Computed values

DFT-r2SCAN run on PtCu2Au6 (C2/m) finished: spectral reflectance R(λ) at 450 nm = 52 %, spectral reflectance R(λ) at 550 nm = 58 %, spectral reflectance R(λ) at 633 nm = 63 %, spectral reflectance R(λ) at 650 nm = 65 %
r²SCAN+rVV10 run on BaGe2Br6 (C2/m, #12) finished: formation energy from the elements = -1.18 eV atom⁻¹
DFT-r2SCAN run on Sr2ZrPt4Sn3 (P-4m2) finished: N(EF) = 0.54 per eV per atom
r²SCAN+rVV10 run on MgSrRbBr5 (C2/c, #15) finished: modulus of the strontium nuclear quadrupole coupling e²Qq/h = 42.1 MHz, position of the highest-frequency peak in the strontium NQR spectrum = 7.02 MHz, Mg-site Vzz = 0.46 ×10²¹ V/m², EFG asymmetry parameter η at the Mg site = 0.88, modulus of the magnesium nuclear quadrupole coupling e²Qq/h = 2.19 MHz, position of the highest-frequency peak in the magnesium NQR spectrum = 0.592 MHz